Calculated properties

crystal	symmetry	system	functional	surface energy per unit area [J m-2]
hexagonal Nb3NiS6	P6322	(10-10) surface, a half-occupied layer of Nb2S4 termination above NiNb2S4	DFT-r2SCAN	1.4